Computed values

r2SCAN+SOC run on orthorhombic K2Au2SeS (space group Pmc21, orthorhombic) finished: energy of mixing ΔE_mix (reference states: KAuS and KAuSe, both in space group Pnma) = 2.190 meV per atom